| Crystal | Space group | Case | Theory | Distance from the P atom to its nearest neighbour, Zn (charge 0) [Å] | Displacement of the P atom from the lattice site (charge 0) [Å] |
|---|---|---|---|---|---|
| Zn4SeS3 | P-43m, no. 215 | point defect P_Se, ordered alloy | r²SCAN | 2.31 | 0.03 |